DFT results

compound	symmetry	case	method	strain energy Es [meV/atom]	half-trace of the in-plane stress tensor (compression negative) [GPa]
Pb2SeTe	R-3m	+1.5% biaxial strain in the (0001) plane	optB88-vdW	2.830	0.880